First-principles data

[LAK with a full core hole on r2SCAN geometries] amorphous indium gallium zinc oxide with an atomic ratio of In:Ga:Zn = 4:2:3, O atom (neighbours Ga at 1.83 Å (which has 4 O), Zn at 1.96 Å (4 O), In at 2.10 Å (5 O)), quenched sample no. 6, free of defects, convolved with a 1 eV broadening function, energies calibrated on the observed peak of ZnO (remark: such values missed their lab check; a learned potential made the glass): oxygen K-edge XAS onset (0.25 Mb cross-section threshold) = 531.98 eV, center of gravity of the O K-edge absorption from 528 to 548 eV = 538.43 eV, position of the 1st of 4 absorption peaks at the O K edge = 535.0 eV, O K-edge XAS peak position (peak 2 of 4) = 538.4 eV, E_peak (O K-edge absorption, peak 3 of 4) = 541.2 eV, E_peak (O K-edge XAS, peak 4 of 4) = 545.4 eV